DFT results

IrCuAl2 [Fm-3m], neutral Cu-on-Al antisite, 32-atom cell, from the pure elements by r2SCAN+rVV10+SOC => defect formation energy 1.04 eV